Crystal, Symmetry, System, experiment, Theory, Remark, Result
soda ash, "P6_3/mmc, #194", -, Na2CO3 (C2/m): formation enthalpy = -1131 kJ/mol (298 K), RPA@r²SCAN, -, ΔE_f -1.88 eV/atom
CaFeSn3(100) slab, "I4mm, #107", 9.4 Å slab, -, r2SCAN, "doubtful: the cells may differ in a second way, such as a distortion that only some of them made, so their differences needn't come from the stated change", magnetic moment 0.40 μB/atom
Ba2Pt6GaGe, "R-3m, #166", "Pt_i× defect, 30 atoms per supercell", -, HISS, -, density of states within about 0.4 eV of the Fermi energy 0.293 states/eV per atom
CoIn2Cu2, "Fmmm, #69", -, -, HSE06, -, magnetic moment 0.39 μB/atom
W2TiSiC4, "P3m1, #156", -, -, PET-MAD-S 1.6 (machine-learned potential), -, frequency of the lowest Γ-point optical mode (negative values denote imaginary frequencies) 67.33 1/cm
W6Mo3Cr3C7N5, "P1, #1", -, -, HSE06, -, computed band gap 0.00 eV
TiTa2Mo3, "P4/mmm, #123", -, -, PBEsol, -, single-crystal elastic constant C33 321.1 GPa; single-crystal elastic constant C44 43.58 GPa; Poisson's ratio (Hill) 0.380; longitudinal wave velocity of the polycrystalline aggregate 4.981 km s⁻¹; polycrystalline transverse sound velocity 2.193 km s⁻¹; elastic-constant Debye temperature T_D 292.3 K
Mn4GeS8, "F-43m, #216", -, -, PBEsol+DMFT, -, long-time d-shell moment in the paramagnet (maximum over sites) 3.533 Bohr magnetons; largest unscreened (instantaneous) d-shell local moment 3.726 Bohr magnetons